Q: What does RPBE on r2SCAN geometries give for Os migration by the vacancy mechanism in TaC (Fm-3m) (on C's site, paired with a vacancy of C) (remark: the same calculation in r2SCAN missed its lab check)?
A: The diffusion activation energy at constant vacancy concentration is 2.30 eV.

Q: What does HSE06 on r2SCAN geometries give for GaN:P (P63mc, [P] = 1.2×10²¹ cm⁻³, 2.78% of N sites) (regularly spaced neutral dopants, constrained to the pristine r2SCAN cell, no SO coupling) (remark: not checked against measurements)?
A: The dopant scattering strength for electrons 1.21 eV from the band edge at scattering vector 0.61 Å⁻¹, as rms matrix element times cell volume is 26 eV Å³.

Task: estimate the r2SCAN on PBEsol geometries result for randomly placed Al vacancies in Al2La (Fd-3m) (5.9 per 100 lattice sites, or 9% of the Al sites).
Answer: approximate La share of the projected DOS at the Fermi level 76 % and approximate Al share of the projected DOS at the Fermi level 24 %

Task: estimate the detailed balance with unit sticking on rev-vdW-DF2 result for SiH2Br2 adsorbed on tetragonal MoSi2(110) with mixed Mo/Si termination (remark: this method missed its lab check on binding energies; some starts fell apart, so it may be short-lived).
Answer: log10(k_des/s⁻¹) at 200 °C -6.1, log10(k_des/s⁻¹) at 300 °C -2.2 and log10(k_des/s⁻¹) at 400 °C 0.5

Q: What does r2SCAN+rVV10 on rev-vdW-DF2 geometries give for an ordered monolayer of the alcohol C4H10O (R-OH → RO* + ½ H2, R = butyl) on pristine (100) facet of Cu (remark: this kind of calculation missed its lab check)?
A: The grafting density giving the lowest per-molecule energy (of 3.94, 4.51 and 5.26) is 5.26 molecules/nm².

Q: What does TASK on r2SCAN geometries give for SiGe (F-43m) with Se on 1.56% of the Si sites (3.7×10²⁰ cm⁻³) (ordered alloy, periodic array of neutral dopants, at the undoped r2SCAN lattice, site symmetry -43m, no spin-orbit coupling) (remark: not checked against measurements; its carriers are neither clearly free nor bound; the conduction band edge is ill-defined)?
A: The E(lowest split CBM level, doped) − E_CBM(undoped) is -0.290 eV, the spectral weight of the lowest level of the split conduction band edge is 25 %, the shift of the second-lowest split CBM level upon doping is 0.008 eV, the spectral weight of the second-lowest sublevel of the split CBM is 48 %, the 3rd-lowest CBM sublevel shift (doped minus undoped) is 0.130 eV and the w3 of the split conduction band minimum is 25 %.

Task: estimate the r2SCAN+rVV10 result for the reaction N(surface) + 3/2 F2(g) → 3 F(surface) + 1/2 N2(g) on initially bare (10-10) surface of GaN after replacing 6.1 N per nm² with 3 F each (periodic surface cell, 0.99 nm² in area) (remark: not checked against measurements; a rebuilt layer, which a real surface needn't reach).
Answer: average ΔE of reaction over the coverage range from zero to the present coverage -10.81 eV

Q: What does r2SCAN give for a defect pair of N incorporated on the O sublattice and interstitial H (N_O–H_i) in quartz-type GeO2 (defect charge of 0) (remark: such values missed their lab check)?
A: The initial-state O 1s core-level binding energy shift relative to the pristine crystal for an atom 3.1 Å from the defect center (higher value of 2 inequivalent site types at that distance) is -0.09 eV, the initial-state O 1s BE shift vs. pristine bulk (one atom at 3.2 Å from the defect center, lower-valued of 2 distinct environments there) is -0.03 eV, the oxygen 1s initial-state chemical shift in binding energy, referenced to the perfect lattice and averaged over the 2 atoms in the higher-valued of 2 distinct sets lying 3.2 Å from the centre of the defect is 0.04 eV, the mean initial-state O 1s binding energy shift of 2 atoms at 3.4 Å from the defect centre, relative to the pristine crystal is -0.07 eV and the mean initial-state Ge 2p binding energy shift of 2 atoms at 3.6 Å from the defect centre, relative to the pristine crystal is 0.10 eV.